{"compound": "HfHN adsorbate on the Hf/N-terminated HfN(100) facet", "method": "rev-vdW-DF2", "remark": "the program warned about an electronic state", "shortest interfacial Hf–N bond, adsorbate Hf to surface N [Å]": 2.11, "minimum Hf-Hf bond length between adsorbate and surface [Å]": 2.99, "shortest interfacial H–Hf bond, adsorbate H to surface Hf [Å]": 1.97, "shortest interfacial N–Hf bond, adsorbate N to surface Hf [Å]": 1.96, "Hf–H bond distance in the adsorbate [Å]": 2.15, "Hf–N bond distance in the adsorbate [Å]": 1.92}